DFT results

## hexagonal AgZn3 intermetallic in P-6m2, +1.2% biaxial strain in the (0001) plane
optB88-vdW results
atomic volume: 16.2 A^3/atom